Computed values

Task: estimate the r2SCAN result for tetragonal NaLaPb$_{2}$ (space group P4/mmm).
Answer: magnetic moment 0.0 Bohr magnetons per atom

Task: estimate the r2SCAN result for a (110)-oriented Heusler LiAg$_{2}$Sn surface.
Answer: γ$_{surf}$ 0.7 J m-2

Task: estimate the r2SCAN result for monoclinic LaSbO$_{4}$ (space group P2$_{1}$/c).
Answer: cell volume per atom 15 Å^3/atom

Task: estimate the r²SCAN+rVV10 result for a (100)-oriented monoclinic K$_{2}$Ti$_{4}$O$_{9}$ surface (space group C2/m).
Answer: ionization potential (IP) 4.5 eV

Task: estimate the r2SCAN result for CuMnTiS4 (space group Imma).
Answer: magnetic moment 0.6 Bohr magnetons per atom

Q: What does PBEsol give for Sc3AsTe2 (space group R-3m)?
A: The cell volume per atom is 23 Å^3/atom.

Q: What does r2SCAN give for a (10$\bar{1}$0)-oriented trigonal Pd$_{2}$CuGa$_{6}$ surface (space group P$\bar{3}$m1)?
A: The vacuum work function is 4.2 eV.

Q: What does r²SCAN+U+rVV10 give for the (213) surface of ZrMoO4 (space group I41/amd)?
A: The γ$_{surf}$ is 1.6 J m-2.

Q: What does r2SCAN give for a $\mathrm{Zn_{i}}$ center in cubic MnCo$_{10}$B$_{3}$ (space group Fm$\bar{3}$m)?
A: The binding energy of a single interstitial Zn atom is 1.25 eV, the insertion voltage for a single Zn atom is 0.62 V, the lattice volume expansion due to a single zinc interstitial is 2.8 Å³ and the change in the cell's net magnetic moment due to a single zinc interstitial is -2.85 μ_B.

Task: estimate the r2SCAN result for monoclinic Ti$_{3}$TaC (space group C2/m).
Answer: G 61 GPa and elastic modulus 164 GPa

Q: What does r²SCAN+rVV10 give for rhombohedral InF$_{3}$ (space group R$\bar{3}$c)?
A: The formation energy is -2.8 eV per atom.
In the lab, it shows a formation enthalpy of -1189.9 kJ/mol (298 K).

Task: estimate the r2SCAN result for monoclinic Gd$_{5}$Te$_{7}$ (space group C2/m).
Answer: volumetric mass density 7.01 g cm⁻³, energy above the convex hull of competing phases 19 meV atom⁻¹, cohesive energy 4.63 eV per atom and DOS(E$_{F}$) 0.20 per eV per atom

Q: What does r2SCAN give for orthorhombic Rb$_{5}$O$_{2}$F (space group Cmcm)?
A: The cell volume per atom is 32 Å^3/atom.

Task: estimate the HSE06 result for cubic Y$_{8}$RhPd$_{8}$Bi$_{7}$ (space group F$\bar{4}$3m).
Answer: computed VBM–CBM gap 0.0 eV

Task: estimate the r²SCAN+rVV10 result for orthorhombic Ba$_{8}$Ag$_{7}$SnTe$_{8}$F$_{8}$ (space group F222) (remark: the magnetic order is undecided).
Answer: largest atomic magnetic moment 0.14 μ_B and magnetic polarization J 0.00 T

Q: What does r2SCAN give for rhombohedral Gd$_{2}$NiRu$_{3}$ (space group R$\bar{3}$m)?
A: The bulk elastic modulus is 158 GPa.

Task: estimate the r²SCAN+rVV10 result for monoclinic Y$_{6}$As$_{5}$Te (space group C2/m).
Answer: G 56 GPa and elastic modulus 137 GPa

Q: What does G0W0 with spin-orbit coupling give for orthorhombic Hg$_{2}$CdTe$_{2}$S (space group Cmc2$_{1}$)?
A: The computed VBM–CBM gap is 0.4 eV.

Q: What does r2SCAN give for Sc4SiS2 (space group Cmcm)?
A: The equilibrium crystal shape (ECS) elongation is 1.08, the flatness of the Wulff polyhedron is 1.07, the percentage area of the main crystallographic form in the equilibrium habit is 45 %, the average surface energy of the equilibrium crystal shape is 1.055 J m-2, the E$_{f}$ of a 5 nm nanoparticle is -1.320 eV per atom and the particle sphericity from the Wulff construction is 0.92.

Task: estimate the r²SCAN+rVV10 result for orthorhombic ZnAlON (space group Pca2$_{1}$).
Answer: computed VBM–CBM gap 2.7 eV

Task: estimate the r2SCAN result for HfNi3Si2 (space group C2/m).
Answer: bulk elastic modulus 197 GPa

Q: What does r²SCAN+rVV10 give for monoclinic Sr$_{2}$SiSe$_{4}$ (space group P2$_{1}$/c)?
A: The volumetric mass density is 4.45 g cm⁻³, the energy above the convex hull of competing phases is -36 meV atom⁻¹ and the cohesive energy is 4.40 eV per atom.

Q: What does r2SCAN give for trigonal NiCuAl (space group P3m1)?
A: The rms electron velocity at the Fermi level is 7.06 10⁵ m/s.

Task: estimate the r2SCAN result for Rh4SnSb3 (space group Pm).
Answer: G 62 GPa and elastic modulus 163 GPa